First-principles data

Formula  Case  Functional  Remark  Result
Si dangling bond back-bonded to three Si atoms near the HfO2/Si(001) interface  0.6 Å into the Si from interface 1, the upper (001) face of Si against HfO2, total charge 0, reaction: Si• + NH3 → Si-NH2 + H  r²SCAN  one path at one site in one model; the bonds that change differ from those named; the released atom ends up bonded, not free; not checked against measurements  energy of the transition state with respect to the neutral dangling bond plus free NH3 1.39 eV
amorphous In-Ga oxide (In:Ga = 1:5)  O atom (neighbours Ga at 1.90 Å (which has 4 O), Ga at 1.93 Å (4 O), Ga at 2.12 Å (5 O), In at 2.20 Å (6 O)), defect-free, quenched sample 7, 1 eV broadening, energy scale calibrated to ZnO's measured peak  r2SCAN with a full core hole  not checked against measurements; a learned potential made the glass  O K-edge absorption cross section at the 1st of 2 peaks 1.45 Mb; O K-edge XANES peak height (absolute cross section, 2nd of 2 peaks) 0.95 Mb
non-crystalline In–Ga–Zn oxide with [In]:[Ga]:[Zn] = 3:2:1  O atom (bonded to 4 In; 3.63 Å from the defect) at an O vacancy (charge 0; the missing O was bonded to 3 In and 1 Zn; nearest metals In at 1.9 Å, Zn at 1.9 Å, In at 2.1 Å, In at 3.2 Å and Zn at 3.5 Å)  r²SCAN  such values missed their lab check; a learned potential made the glass; it may ionize in a larger cell  ¹⁷O quadrupole coupling constant (C_Q) 2.45 MHz; electric field gradient asymmetry parameter 0.48
amorphous In-Ga-Zn oxide (In:Ga:Zn = 1:4:1)  O atom (neighbours Zn at 1.91 Å (which has 4 O), In at 2.11 Å (5 O), In at 2.19 Å (6 O)), defect-free, quenched sample 4, 1 eV broadening, energy scale calibrated to ZnO's measured peak  LAK with a full core hole on r2SCAN geometries  not checked against measurements; a learned potential made the glass  O K-edge absorption cross section at the 1st of 4 peaks 1.21 Mb; O K-edge XANES peak height (absolute cross section, 2nd of 4 peaks) 0.65 Mb; absolute height of the 3rd of 4 oxygen K-edge absorption peaks 0.58 Mb; O K-edge XAS peak cross-section (peak 4 of 4) 0.42 Mb
a 3-atom Nb cluster on bare β-Si3N4(0001)  lowest form found, unreacted with the surface  r2SCAN+rVV10  this method missed its lab check; a much lower form may have been missed; the surface is metastable, as it has a lower form  formation energy per atom relative to the bulk metal 0.25 eV; binding energy per atom relative to free atoms (positive = bound) 6.51 eV
gallium zinc oxide (amorphous, 1 Ga per 2 Zn)  O atom (bonded to 1 Ga and 2 Zn at 1.81 to 1.93 Å) (the higher in coupling of 2 such), defect-free, quenched sample 7  r2SCAN with semicore states  such values missed their lab check; a learned potential made the glass  ¹⁷O quadrupole coupling constant (C_Q) 4.91 MHz
bare Rh(111)  reaction TaCl5 → TaCl4* + Cl* (dissociative adsorption), 0.99 nm² cell  transition-state theory on rev-vdW-DF2//r2SCAN+rVV10  r2SCAN+rVV10 missed its lab check on barriers; its electronic state is in doubt; r2SCAN+rVV10's magnetism here may be an artefact  log10 of the rate constant in s⁻¹ from the adsorbed state at 100 °C 11.3; log10 of the rate constant in s⁻¹ from the adsorbed state at 200 °C 11.5; log10 of the rate constant in s⁻¹ from the adsorbed state at 300 °C 11.6; log10 of the rate constant in s⁻¹ from the adsorbed state at 400 °C 11.7
gallium zinc oxide (amorphous, 2 Ga per 1 Zn)  Ga atom (bonded to 4 O; to 5 O without the defect; 3.34 Å from the defect) at interstitial H (charge +1; as a hydroxyl; nearest metals Ga at 2.4 Å, Zn at 2.4 Å, Ga at 2.6 Å, Ga at 3.1 Å and Ga at 3.3 Å)  HSE06 on r2SCAN geometries  such values missed their lab check; a learned potential made the glass; the sign means little, as η is near 1  ⁷¹Ga NMR quadrupolar coupling parameter C_Q -6.6 MHz